## silicon [Fd-3m], Si vacancy at the 90° Shockley partial dislocation, Burgers vector 1/6⟨112⟩, line along ⟨110⟩, glide plane (111), core structure: glide set, with the single-period reconstruction, one defect per 15.4 Å of line
r²SCAN results
remark: this method missed its lab check
defect–dislocation binding energy at E<sub>F</sub> = E<sub>V</sub> + 0.08 eV, positive for attraction: 2.59 eV
defect–dislocation binding energy at E<sub>F</sub> = E<sub>V</sub> + 0.59 eV, positive for attraction: 2.56 eV

## gallium arsenide [F-43m], arsenic vacancy in the core of the 30° As-core Shockley partial, Burgers vector 1/6⟨112⟩, line along ⟨110⟩, glide plane (111), core structure: glide set, with its core atoms paired along the line, one defect per 16.0 Å of line
dielectric-dependent r²SCAN hybrid on r²SCAN geometries results
remark: the same calculation in r2SCAN missed its lab check in Si; includes the potential of a charged line, which depends on the cell
binding energy to the dislocation (positive = attractive) for a mid-gap Fermi level, charge state -1 at the core and +1 in the bulk: 1.86 eV

## silicon carbide [P6<sub>3</sub>mc], C_i at the 90° C-core Shockley partial in the basal plane, 4H polytype, Burgers vector 1/3⟨1-100⟩, line along ⟨11-20⟩, glide plane (0001), core structure: glide set, with the double-period reconstruction, one defect per 12.3 Å of line
dielectric-dependent r²SCAN hybrid on r²SCAN geometries results
remark: the same calculation in r2SCAN missed its lab check in Si
defect–dislocation interaction energy at defect charge q = 0, with attraction counted as positive: 5.47 eV

## Mo [Im-3m], Ru on Mo's site at the 1/2⟨111⟩ screw dislocation, Burgers vector 1/2⟨111⟩, line along ⟨111⟩, one defect per 8.1 Å of line
RPBE on PBEsol geometries results
remark: the same calculation in r2SCAN missed its lab check in other metals
binding energy to the dislocation (positive = attractive): 0.54 eV